{"compound": "Sc2HfIn3", "space_group": "P4/mmm", "system": "(110) surface, 6.7 Å film", "method": "DFT-PBEsol", "electron work function [eV]": 3.9}
{"compound": "CsZnAs(0 1 0)", "space_group": "C2/m, #12", "system": "4.2 Å film", "method": "HSE12s", "theoretical E_gap [eV]": 0.8}
{"compound": "TiVN", "space_group": "Cmmm, #65", "method": "RPA@r²SCAN", "formation energy referenced to the P42/mnm phases of Ti2N and V2N [meV atom⁻¹]": -6.553}
{"compound": "ordered Ag3Ta0.5Nb0.5S4", "space_group": "P-4m2, #115", "system": "neutral missing silver atom (site 3 of 3), 32-atom cell", "method": "DFT-HSE06", "theoretical widest band gap in the vicinity of the Fermi level [eV]": 2.575, "theoretical gap between the highest occupied and lowest unoccupied levels [eV]": 0.000}
{"compound": "Sr2Cu", "space_group": "I4/mcm", "method": "DFT-r2SCAN", "cell length a [angstrom]": 7.690, "c [angstrom]": 7.213, "theoretical density [g/cm3]": 3.718, "average nearest-neighbour interatomic distance [angstrom]": 3.336, "shortest interatomic distance [angstrom]": 3.336}
{"compound": "Zr6NiGe2", "space_group": "P-62m, #189", "method": "OFR2", "remark": "doubtful: it includes the strain energy of another functional's geometry", "formation energy [eV per atom]": -0.6}
{"compound": "CoPd2", "space_group": "I4/mmm, #139", "method": "DFT-PBEsol", "remark": "without LO-TO splitting", "highest optical phonon frequency at Γ [cm-1]": 250}
{"compound": "Pb2HgO2Cl2(0 1 0)", "space_group": "C2/m, #12", "system": "3.9 Å film", "method": "DFT-PBEsol", "electron affinity χ [eV]": 3.2}
{"compound": "Hf2MoIn", "space_group": "P4/mmm, #123", "method": "PET-OMAD-S (machine-learned potential)", "lowest ω_opt(Γ) (< 0 if imaginary) [cm-1]": 86.69}
{"compound": "KInH", "space_group": "R-3m, #166", "method": "PET-MAD-S 1.6 (machine-learned potential)", "mean atomic volume [Å3/atom]": 26}
{"compound": "Ba2Cu2BiS5(0 1 0)", "space_group": "C2/m, #12", "system": "8.1 Å film", "method": "DFT-r2SCAN", "density of states within about 0.2 eV of the Fermi energy [states/eV per atom]": 0.508}
{"compound": "ZnAl", "space_group": "P4/nmm", "system": "(100) surface, 4.2 Å film", "method": "DFT-HSE06", "remark": "doubtful: it includes the strain energy of another functional's geometry", "surface energy σ [J m-2]": 1.0}